{"compound": "single-layer CuInP2S6 with the CuInP2S6 structure", "system": "at +4% biaxial strain, in a form with the mobile ion in the middle plane, moved towards the other metal, on the polar form's lattice", "method": "r2SCAN+rVV10", "remark": "not checked against measurements", "energy difference from the polar phase [meV per 10-atom cell]": 247.86}
{"compound": "Yb-doped layered hexagonal GaN (8.33% of cation sites, layers held flat)", "system": "zero pressure, one Ga44Yb4N48 SQS", "method": "LDA", "remark": "the same calculation in HSE06 missed its lab check; 4f levels left out", "calculated band-gap energy (counting any defect levels) [eV]": 1.58}
{"compound": "zinc-blende ZnSe", "space_group": "F-43m", "system": "Mg on Zn's site, neutral, 1e20 defects/cm³", "method": "r2SCAN + T-matrix and Boltzmann transport", "remark": "this method missed its lab check", "κph at room temperature for a 20 nm phonon-boundary scattering length [W/(m K)]": 4.02, "κph at room temperature for a 100 nm phonon-boundary scattering length [W/(m K)]": 7.89, "κph at room temperature for a 1000 nm phonon-boundary scattering length [W/(m K)]": 13.0}
{"compound": "H at an interstitial site in amorphous InGaZnO4 formed by cooling at 3 K/ps", "system": "sample #7 (168 atoms), Fermi level at the CBM, relative to ½H2", "method": "DD-PBE0", "remark": "a learned potential made the glass; not checked against measurements", "ΔEf of the most stable configuration among the sites, q = +1 [eV]": -0.38, "defect formation energy at the lowest-energy site (q = -1, only the hydride counted for q = -1) [eV]": 0.28, "ΔEf of OH adjacent to two trapped electrons at its lowest-energy site (q = -1) [eV]": -0.24}
{"compound": "second transition state in the aqueous cleavage of the Hf-O bond of HfF3-OSi(OH)3 (a cluster model of a silicate of Hf) by HCl", "system": "3 further explicit waters, etchant at 1 mol/L, its parts already together, a path on which the metal first binds the new group; at this point: Hf-O breaks", "method": "ωB97M-V/SMD//B3LYP-D4", "Hf-O Wiberg bond order (bond to the leaving group)": 0.11, "IAO charge on the central Hf atom [e]": 1.77, "IAO charge q(O) of the leaving atom [e]": -0.88}
{"compound": "interstitial hydrogen near the interfaces of a Hf0.5Zr0.5O2/SiO2 bilayer dielectric on Si(001)", "system": "2.8 Å into the amorphous SiO2 from interface 3, the second interface of SiO2 with Hf0.5Zr0.5O2, bonded to 1 O at charge +1, bonded to 1 Si at charge -1, Fermi level at the VBM of Si, against H2 molecules", "method": "HSE06", "remark": "one site in one model; includes a wider rearrangement of the stack; not checked against measurements", "formation energy, charge state -1 [eV]": 1.26}
{"compound": "tungsten", "space_group": "Pm-3n", "system": "interstitial Co diffusion", "method": "r2SCAN", "cobalt Bader net charge in the minimum-energy state [e]": -0.86, "μ(Co) in the lowest-energy state [μB]": 0.73, "relaxation volume in the lowest-energy state [Å^3]": 14.8, "d_min(Co-W) in the lowest-energy configuration [Å]": 2.20}
{"compound": "the reaction MoOCl4* → MoCl4* + O* on Si-terminated Mo5Si3(110)", "method": "RPBE//rev-vdW-DF2", "remark": "this method puts whole depositions too far uphill; a bond is so stretched that an adsorbate may be little more than its pieces", "ΔE of reaction with adsorbates at infinite separation [eV]": -1.01}
{"compound": "NH2 on α-quartz SiO2(0001) with 9.7 geminal silanols per nm²", "system": "non-dissociative adsorption, θ = 0.70 nm⁻²", "method": "r2SCAN+rVV10", "shortest H···N hydrogen-bond distance (surface O-H donor) [Å]": 1.67, "maximum change in N–H bond length upon adsorption [Å]": -0.005}
{"compound": "gas-phase reaction HfCp(NMe2)3 + H2O → HfCp(NMe2)2(OH) + HNMe2", "method": "transition-state theory on CCSD(T)//PBE0-D3(BJ)", "remark": "not checked against measurements; the reactants first form a complex; the barrier from the reactants' complex may be much higher", "log10 of the pseudo-first-order rate coefficient (s⁻¹) at 200 °C under 100 Pa of the co-reactant": 2.0, "log10 of the pseudo-first-order rate coefficient (s⁻¹) at 300 °C under 100 Pa of the co-reactant": 1.9, "log10 of the pseudo-first-order rate coefficient (s⁻¹) at 400 °C under 100 Pa of the co-reactant": 1.9}
{"compound": "perovskite SrTiO3 with 6 Sr replaced by La and 6 Ti by Al in a supercell of 8 formula units", "system": "one quasi-random cell, stress-free, space group Ama2, pseudocubic axes a ≤ b ≤ c, single domain at 0 K and fixed strain", "method": "PBEsol", "remark": "the same calculation in r2SCAN+rVV10 missed its lab check; omits the quantum motion that keeps real SrTiO3 non-polar", "lowest principal static k-value": 29.1, "median eigenvalue of the static permittivity tensor εs": 31.0, "largest principal static dielectric constant": 37.1}
{"compound": "YNi12B6", "space_group": "R-3m", "system": "geometry optimized at the r²SCAN level", "method": "HSE06", "mean Fermi velocity vF [×10⁵ m/s]": 4.08}
{"compound": "Si0.5Ge0.5(100) (2×1) reconstruction with one Cl on each atom of the dimers", "system": "etch step (*Ge)2GeCl2 + Cl2(g) → (*Ge)GeCl3 + *GeCl (Cl2 breaking the Ge-Ge back bond; once the site has reacted with 1 Cl2), at a site where one Ge atom starts bonded to Cl at 2.14, Cl at 2.25, Ge at 2.43, Ge at 2.53 Å, 1.22 nm² cell", "method": "rev-vdW-DF2//r2SCAN+rVV10", "remark": "not checked against measurements; includes the strain of a crowded layer; one random arrangement of the alloy", "energy of adsorption before the reaction step (negative if bound) [eV]": -0.14, "energy of the product relative to the separated reactants [eV]": -2.18}
{"compound": "Si(100)-(2×1) with two H atoms per dimer, one at each end", "system": "F atom (bonded to Si of the surface; one of 3 alike) of reacted ClF3 (split into Cl (on Si) and 3 × F (on Si)), θ = 0.85 nm⁻²", "method": "PBEsol ΔSCF on r2SCAN+rVV10 geometries", "remark": "not checked against measurements; other products may be lower", "F 1s XPS chemical shift from gas-phase ClF3 (reference averaged over its chemically distinct F atoms bonded to Cl) [eV]": -2.56}
{"compound": "wurtzite AlN", "space_group": "P63mc", "system": "P on N's site, charge +3, spin 1/2, about C1 symmetry, nucleus: Al with 4 N at 1.87 to 1.91 Å, 4.98 Å from the atom with the most spin", "method": "DD-PBE0 on HSE06 geometries", "remark": "a lower, rearranged state exists", "Voronoi spin population of the atom [electrons]": 0.007}
{"compound": "ZB indium phosphide", "system": "substitutional Ga impurity at the In site, electrically neutral", "method": "r2SCAN", "isotropic on-site force constant of Ga [eV/Å²]": 8.7}
{"compound": "the reaction AlH(CH3)2Cl* + Rh(CO)2* → Al(CH3)2Cl* + RhH(CO)2* on Al/Rh-terminated RhAl(110)", "method": "harmonic transition-state theory on RPBE//rev-vdW-DF2", "remark": "the saddle has no imaginary mode on a rigid slab; the barrier may be far too high, as the path may not begin at the reactant's lowest pose", "log10 kb (s⁻¹ per site, unit coverages) at 300 °C": 7.1}
{"compound": "aminated monoclinic HfO2(001) surface carrying 3.8 μ-NH2 and 3.8 μ-OH groups per nm²", "system": "etch step *Hf + *OH + HF(g) + NH3(g) → *Hf-F + H2O(g) + NH3(g) (HF turning OH into H2O, with NH3 as the proton's relay), simulation cell with a 1.06 nm² cross-section parallel to the surface", "method": "RPBE//r2SCAN+rVV10", "remark": "not checked against measurements; the surface is metastable, as it has a lower form", "total adsorption energy of both molecules before reaction, negative if bound [eV]": -0.72}
{"compound": "clean (111) facet of Cu", "system": "HCOOH adsorbed, cell footprint 0.88 nm²", "method": "r2SCAN+rVV10", "adsorption energy for molecular (undissociated) adsorption, negative if favourable [eV]": -0.60}
{"compound": "the gas-phase dissociation TaHCl3 → TaHCl2 + Cl", "method": "PBE0-D3(BJ)//ωB97X-D3(BJ)", "remark": "not checked against measurements", "bond cleavage energy at 0 K [eV]": 4.58}
{"compound": "Pt(CH2CHCH2)* -> Pt(CH2CHCH)* + H* on PtSi(011) with Si termination, in the b < a < c setting", "method": "harmonic transition-state theory on RPBE//rev-vdW-DF2", "remark": "the barrier may be too low, as DFT didn't follow the whole path", "decadic logarithm of the forward rate coefficient in s⁻¹ at 200 °C": 2.7, "decadic logarithm of the forward rate coefficient in s⁻¹ at 300 °C": 4.5, "decadic logarithm of the forward rate coefficient in s⁻¹ at 400 °C": 5.8, "log10 kb (s⁻¹ per site, unit coverages) at 300 °C": 3.9}
{"compound": "gaseous La(NH2)⁻", "system": "doublet, anion of: amidolanthanum", "method": "ωB97X-D3(BJ)", "ZPE correction [eV]": 0.600}
{"compound": "Nb(110) substrate with a pseudomorphic Fe coating", "system": "3-ML overlayer", "method": "r2SCAN+rVV10", "Φ [eV]": 4.12, "nearest-neighbor distance from the first layer to substrate Nb [Å]": 2.61, "atoms-in-molecules (AIM) charge per atom of the first layer [e]": -0.22, "absolute Hirshfeld spin moment per atom of the top layer [μB]": 3.16, "top-layer d-band centroid relative to the Fermi energy [eV]": -1.20}
{"compound": "the gas-phase dissociative ionization e⁻ + HfCpH2 → HfH2 + Cp⁺ + 2 e⁻", "method": "PBE0-D3(BJ)//ωB97X-D3(BJ)", "remark": "not checked against measurements", "thermochemical reaction threshold ΔE(0 K) [eV]": 13.01}